With PBE, we obtain for Zn3SSeTe [P3m1] a formation energy of -0.61 eV/atom. With PET-OMat-S (machine-learned potential), we obtain for IrCuGa6 [P-6m2] a formation energy of -0.09 eV/atom. Calculations on ZrTiCo2Bi2 [P-4m2] with r2SCAN+rVV10 yield a formation energy of -0.36 eV/atom. With MACE-MPA-0 (machine-learned potential), we obtain for ZrNb7N8 [Pmmm] a formation energy of -1.04 eV/atom.